PET-OMAD-S (machine-learned potential) gives PtAgPb (Imma) (remark: doubtful: it relaxed to a cell whose proportions differ from the given one's by over 8%) a formation enthalpy of 0.01 eV atom⁻¹. PBE predicts that NaCl-type ScC has a V/N of 12.8 A^3/atom.